1. Mo3Co3Ru2 (space group Pmm2): HSE (remark: doubtful) formation energy from the elements 0.14 eV/atom
2. UIrGa5 (space group P4/mmm): GGA-PBEsol formation energy from the elements -0.42 eV/atom
3. Pb2Cu2ZnO2S2 (space group I4/mmm): HSE formation energy from the elements -0.72 eV/atom
4. Sc3Ga (space group Pm-3m): SevenNet-0 (machine-learned potential) formation energy from the elements -0.35 eV/atom
5. Pb2BeSnTe4 (space group P2/m): HSE (remark: doubtful: it includes the strain energy of another functional's geometry) formation energy from the elements -0.19 eV/atom
6. Ni2AuIn2 (space group P3m1): HSE formation energy from the elements -0.18 eV/atom
7. HZnOF (space group Pmn21): GGA-PBEsol formation energy from the elements -1.68 eV/atom
8. Bi2GeN (space group P63/mmc): MACE-MPA-0 (machine-learned potential) formation energy from the elements 0.60 eV/atom